{"formula": "amorphous HfO2 with 6.7 OH per nm²", "case": "reaction O-H* + HfI4 → O-HfI3* + HI at a full inhibitor layer of trimethoxy(propyl)silane (bound by Si(nPr)(OMe)3 + H* → SiC5H13O2* + CH4O; 2.5 per nm²), 1.19 nm² cell, gas at 10 Pa", "xc": "transition-state theory on rev-vdW-DF2//r²SCAN+rVV10", "remark": "not checked against measurements; an unconfirmed saddle; one patch of a glass that a learned potential made; the separated products may be too high; with estimated vibrations", "base-10 logarithm of the per-site net rate in s⁻¹ at 150 °C, assuming no competing reactions": -9.6, "base-10 logarithm of the per-site net rate in s⁻¹ at 250 °C, assuming no competing reactions": -8.2, "base-10 logarithm of the per-site net rate in s⁻¹ at 350 °C, assuming no competing reactions": -7.1}
{"formula": "N2H4(ads) → 2 NH2(ads) on Mo(110) with 3.6 preadsorbed Br atoms per nm²", "case": "1.12 nm² cell", "xc": "harmonic transition-state theory on RPBE//rev-vdW-DF2", "remark": "any barrier to entering the layer is left out", "log10 γ (reaction probability per gas-phase collision with the surface, no blocking by the layer, 300 °C)": -0.1}
{"formula": "substrate-free SnO2 film (tetragonal rutile, P42/mnm) with (101) orientation and 6 layers of cations", "case": "with 1 × (O replaced by 2 Cl) on each face per 27 Å² cell", "xc": "r²SCAN+rVV10", "remark": "not checked against measurements", "average Bader charge on the cations of cation plane 1, counting inwards from the surface (mean of the two sides) [e]": 2.42, "average Bader charge on the cations of cation plane 2, counting inwards from the surface (mean of the two sides) [e]": 2.59, "average Bader charge on the cations of cation plane 3, counting inwards from the surface (mean of the two sides) [e]": 2.60}
{"formula": "bare TiN(100)", "case": "surface Ti atom (bonded to 5 N, and to Si of the adsorbate; level with the adsorbate-free surface's top heavy atom) beside intact adsorbed SiH2I2, coverage 0.86 per nm²", "xc": "RPBE ΔSCF on r²SCAN+rVV10 geometries", "remark": "its lab check passed, but had no case like this; partly dissociated, with a bond stretched by over 18%; its calibration, in a metal, may not carry over", "Ti 2p3/2 binding energy (referenced to the Fermi level, calibrated to one measured line) [eV]": 454.82}
{"formula": "amorphous In-Ga-Zn-O (In:Ga:Zn = 1:3:2)", "case": "O atom (neighbours Ga at 1.83 Å (which has 4 O), Ga at 1.86 Å (3 O), Zn at 1.99 Å (4 O); 3.2 Å from the defect) at an O vacancy holding one H (charge 0; as H on metal; the missing O was bonded to 3 Ga; nearest metals Ga at 1.8 Å, Ga at 1.8 Å, Ga at 2.0 Å, Ga at 3.5 Å and Zn at 3.5 Å)", "xc": "r2SCAN", "remark": "not checked against measurements; a learned potential made the glass; it may ionize in a larger cell; this form is never the stable one in HSE06", "A_iso(¹⁷O) [MHz]": -69.5, "smallest-magnitude principal value of the ¹⁷O hyperfine tensor [MHz]": -61.4, "principal ¹⁷O HFCC (middle in magnitude) [MHz]": -61.7, "largest-magnitude principal value of the ¹⁷O hyperfine tensor [MHz]": -85.5}
{"formula": "amorphous In-Ga-Zn-O (In:Ga:Zn = 5:1:3)", "case": "O atom (bonded to 4 In; 3.83 Å from the defect) at interstitial H (charge +1; as a hydroxyl; nearest metals Zn at 2.3 Å, In at 2.6 Å, In at 2.7 Å, In at 2.7 Å and Zn at 3.0 Å)", "xc": "r2SCAN", "remark": "not checked against measurements; a learned potential made the glass; without the cell's charged background, about 0.2 eV higher per unit of positive charge; with the core hole its sign may differ", "initial-state chemical shift of the O 1s binding energy from its mean in the defect-free film [eV]": 0.54, "ΔEB(O 1s, initial state) with respect to the same site in the defect-free cell [eV]": 0.14}
{"formula": "Mo((CH3)3CN)(N(CH3)2) adsorbed on Mo/N-terminated β-Mo2N(001)", "xc": "r²SCAN+rVV10//rev-vdW-DF2", "remark": "the same calculation in rev-vdW-DF2 missed its lab check; the program warned about an electronic state", "reaction energy to form it from solid molybdenum and gaseous CH4, NH3 and H2 [eV]": 3.13}
{"formula": "Te-substituted GaN (P63mc, N-site dopant fraction 1.39%, dopant density 6.1×10²⁰ cm⁻³)", "case": "periodic array of neutral dopants, at the undoped r2SCAN lattice, no spin-orbit coupling", "xc": "LAK on r²SCAN geometries", "remark": "not checked against measurements", "EF − EC (undoped host with the same number of electrons in jellium) [eV]": 0.931}
{"formula": "non-crystalline In-Zn oxide of metal composition In:Zn = 1:2", "case": "O atom (bonded to 2 In and 1 Zn; 2.95 Å from the defect) at an O vacancy holding one H (charge +1; as H on metal; the missing O was bonded to 3 In and 1 Zn; nearest metals Zn at 2.1 Å, In at 2.1 Å, In at 2.6 Å, In at 3.1 Å and In at 3.2 Å)", "xc": "r2SCAN", "remark": "not checked against measurements; a learned potential made the glass; without the cell's charged background, about 0.2 eV higher per unit of positive charge; with the core hole its sign may differ", "initial-state chemical shift of the O 1s binding energy from its mean in the defect-free film [eV]": -0.39, "ΔEB(O 1s, initial state) with respect to the same site in the defect-free cell [eV]": 0.19}
{"formula": "Al-substituted rutile TiO2 (16-f.u. supercell, 2 Al_Ti, 1 oxygen vacancy)", "case": "lowest arrangement found, (101) film clamped to the lattice of IrO2, space group Cm, the ideal rutile cell's axes", "xc": "LDA", "remark": "not checked against measurements; the rutile cell can't hold a distortion that may lower it; functionals give different space groups; for one orientation of the dopants; the cell is polar, so this may be a frozen ferroelectric's response; undoped rutile TiO2 comes out much too soft; includes local shifts around the defects", "ionic polarization calculated from formal charges [μC cm⁻²]": 7.9}
{"formula": "gas-phase electron-impact dissociative ionization e + MoCl5(NCO) → MoCl5⁺ + NCO + 2e", "xc": "PBE0-D3(BJ)//ωB97X-D3(BJ)", "remark": "not checked against measurements", "thermodynamic threshold (T = 0 K) [eV]": 10.84}
{"formula": "bare ruthenium(0001)", "case": "reaction Hf(MeCp)2Me(OMe) → C14H19HfO* + H* (by C-H scission; Hf(MeCp)2Me(OMe) = methoxo(methyl)bis(methylcyclopentadienyl)hafnium) at a full inhibitor layer of ethanol (bound by EtOH → C2H5O* + ½ H2; 5.7 per nm²), less one molecule per cell,, 1.57 nm² cell, gas at 10 Pa", "xc": "transition-state theory on optB88-vdW//r²SCAN+rVV10", "remark": "not checked against measurements; an unconfirmed saddle; assumes that the H is carried off; the inhibitors move aside, over an unknown barrier; with estimated vibrations", "base-10 logarithm of the per-site net rate in s⁻¹ at 150 °C, assuming no competing reactions": -4.0, "base-10 logarithm of the per-site net rate in s⁻¹ at 250 °C, assuming no competing reactions": -4.1, "base-10 logarithm of the per-site net rate in s⁻¹ at 350 °C, assuming no competing reactions": -4.1}